Simulation summary

DFT-r2SCAN gives Hf$_{4}$Os$_{3}$Zn (P4/mmm) an E$_{hull}$ (compound itself excluded from the hull) of 2 meV atom⁻¹ and a N(E$_{F}$) of 0.16 per eV per atom.
DFT-r2SCAN predicts that Ta3N (C2/m) has an E$_{hull}$ (compound itself excluded from the hull) of 45 meV atom⁻¹ and a N(E$_{F}$) of 0.40 per eV per atom.
DFT-r2SCAN gives Sc$_{3}$MgO (Pm$\bar{3}$m) an E$_{hull}$ (compound itself excluded from the hull) of -21 meV atom⁻¹ and a N(E$_{F}$) of 0.52 per eV per atom.
r²SCAN+U predicts that Na$_{2}$Fe$_{2}$GeO$_{6}$ (P4$_{3}$) has an E$_{hull}$ (compound itself excluded from the hull) of 57 meV atom⁻¹.
DFT-r2SCAN predicts that TiTa$_{3}$C$_{2}$ (P2$_{1}$/c) (remark: with spin-orbit coupling) has an E$_{hull}$ (compound itself excluded from the hull) of 32 meV atom⁻¹.
DFT-r2SCAN predicts that Mg$_{2}$Zn$_{2}$InNS$_{4}$ (Pca2$_{1}$) has an E$_{hull}$ (compound itself excluded from the hull) of 49 meV atom⁻¹ and an E$_{coh}$ per atom of 3.57 eV per atom.
DFT-r2SCAN gives ZnGa2GeP4 (I-42m) an E$_{hull}$ (compound itself excluded from the hull) of 7 meV atom⁻¹.
DFT-r2SCAN gives MgVO$_{2}$ (Fd$\bar{3}$m) an E$_{hull}$ (compound itself excluded from the hull) of 25 meV atom⁻¹.
DFT-r2SCAN gives W$_{2}$Ni$_{3}$P (P6$_{3}$/mmc) (remark: with spin-orbit coupling) an E$_{hull}$ (compound itself excluded from the hull) of 60 meV atom⁻¹.